DFT results

orthorhombic AlIn3YN5 (space group Imm2), on the lattice of ScIn3AlN5
functional: DD-PBE0
theoretical smallest direct gap: 1.588 eV